DFT results

Hf3Ir3GeSi2 [P-62m] by r²SCAN with the coupling to phonons => electronic specific heat coefficient γ calculated with r2SCAN 13.59 mJ/(mol K²)
Ag2InS2I [Cmc2_1] by r²SCAN+rVV10, at 0 K, by one route => spontaneous polarization Ps 42.1 μC cm⁻²
actinium silver telluride AcAgTe2 [P-42_1m] by r²SCAN+rVV10 => total magnetic moment per atom 0.00 μB per atom
lithium manganese zirconium bromide Li4MnZr2Br12 [Cmmm] by PBEsol, at 300 K with vibrations => mean atomic volume at T = 300 K from the PBEsol functional with lattice vibrations 26.03 Å³/atom
RbSbO2 [C2/c] by HSE06 => total magnetic moment per atom 0.00 μB per atom
Ti4CCl4 [P-3m1] by optB86b-vdW => volume per atom 16.9 Å³/atom
Ba3Au intermetallic [R-3m] by PBE => density ρ 4.64 g/cm^3, energy relative to competing phases 26 meV atom⁻¹, cohesive energy Ec 2.55 eV/atom, N(EF) 1.17 per eV per atom
Cu3AlS4 [P-43m] by isotropic Eliashberg theory in PBEsol => Tc (isotropic Migdal–Eliashberg) 0.0 K
Lu4Nb3O12(AsO4) [P-4] by G0W0 with spin-orbit coupling => calculated energy gap 5.89 eV
lithium magnesium silicide Li2MgSi [R-3m] by r2SCAN => volume per atom 16.8 Å³/atom
Os4PtBe3 intermetallic [P4/mmm] by r2SCAN => total magnetic moment per atom 0.00 μB per atom
LiSbS2 [P2_1/m] by r²SCAN+rVV10 => total magnetic moment per atom 0.00 μB per atom
LaGa2Al2 intermetallic [I4/mmm], wavelength: 633, thickness: 10 by r2SCAN => chroma C* 3, fraction of incident solar radiation absorbed by a flat surface 37 %, T_vis (daylight, 10 nm thick film) 19 %, width of the energy window where the principal components of Re ε differ in sign 0.00 eV, polarised reflectance contrast ΔR at 633 nm 1 points
lithium uranate (Li2UO4) [C2/m] by r2SCAN => density ρ 5.96 g/cm^3, energy relative to competing phases 21 meV atom⁻¹, cohesive energy Ec 5.75 eV/atom
KBa2Au3 intermetallic [P-3m1], wavelength: 633, thickness: 10 by PBE => minimum plasma energy over polarizations 3.60 eV, reflectivity at 633 nm 26 %, localised surface plasmon Q factor (−ε1/ε2) for 633 nm light 0.11, lightness index L* 48, a* 16, CIELAB b* -23
CsNaAc2O4 [P3m1] by r2SCAN => total magnetic moment per atom 0.00 μB per atom